formula  theory  thermal ionisation energy of the first trapped electron [eV]  effective correlation energy U_eff [eV]  binding energy E_bind [eV]
four-coordinate vacancy in HfO₂ at a relative chemical potential Δμ(O) of −1 eV  VASP (PBEsol, Makov-Payne)  1.83  0.350  0.000